First-principles data

## CsClF6 (space group R-3m), +2% uniaxial strain along [11-20], other dimensions held
hybrid DFT (HSE06) results
computed electronic band gap: 4.65 eV

## intermetallic Mg9InSn2 (space group P4/mmm)
hybrid DFT (HSE06) results
remark: doubtful: it includes the strain energy of another functional's geometry
formation enthalpy: -0.13 eV per atom

## AgAl2AsSe2 (space group I-4m2)
PET-OMAD-S (machine-learned potential) results
incompressibility: 63 GPa

## LiTlS (lithium thallium sulfide) (space group P3m1)
hybrid DFT (HSE06) results
computed electronic band gap: 1.88 eV

## Pb3SSe2 (space group C2/c)
WC results
computed direct gap Eg,dir: 0.269 eV

## Zr3SSeTe4 (space group P3m1), -1% biaxial strain parallel to (0001)
EV93 results
DOS within ~0.2 eV of EF: 0.208 states/eV per atom

## intermetallic CuGaAl (space group F-43m)
DFT-PBEsol results
Debye characteristic temperature from elastic data: 384.6 K

## Cu2CrS4 (space group P-42m), +2% biaxial strain in the (001) plane
rVV10 results
remark: without LO-TO splitting
highest optical phonon frequency at Γ: 445 cm^-1

## F (space group R-3m)
rVV10 results
remark: without LO-TO splitting
highest optical phonon frequency at Γ: 905 cm^-1

## YSc2In3Te4S2 (space group C2)
MACE-MPA-0 (machine-learned potential) results
formation enthalpy: -1.06 eV per atom

## Mg2Hg4Se3S3 (space group P1)
PET-OMAD-S (machine-learned potential) results
Voigt–Reuss–Hill shear modulus: 14.02 GPa
isotropic Young's modulus in the Voigt–Reuss–Hill (VRH) scheme: 38.63 GPa
Hill-averaged Poisson ratio: 0.378
longitudinal sound velocity vl (polycrystalline): 3.360 km s⁻¹
transverse wave speed cT in a polycrystalline solid: 1.491 km s⁻¹
Debye characteristic temperature from elastic data: 169.1 K

## intermetallic LaYPt2 (space group Amm2), +0.8% biaxial strain parallel to (001)
hybrid DFT (HSE06) results
DOS within ~0.2 eV of EF: 0.550 states/eV per atom
average Fermi velocity: 5.486 10⁵ m/s
strain energy per atom: 1.178 meV atom⁻¹
mean in-plane stress (negative in compression): 1.026 GPa